Q: What does PBEsol give for a neutral Si-on-B antisite (SiB) (9-fold site) in Fe6B2Si in Immm (36 atoms per supercell)?
A: The density of states within about 0.4 eV of the Fermi energy is 1.044 states/eV per atom, the spin polarization ratio near the Fermi energy is -8.36 %, the cell spin magnetic moment is 30.86 μ_B and the max. atomic spin moment ms is 1.803 μ_B.